First-principles data

compound & symmetry & case & functional & formation energy E$_{f}$ [eV] \\
\hline
Al$_{3}$GaAs$_{3}$Sb & R3m & neutral gallium vacancy (VGa), 32-atom supercell, referenced to the pure elements & DFT (r2SCAN) & 3.46 \\